With PBEsol, we obtain for Hf$_{\mathrm{Nb}}$ in a sheet of NbSe$_{2}$Br$_{2}$ (1 in 6) an electron affinity of 4.43 eV.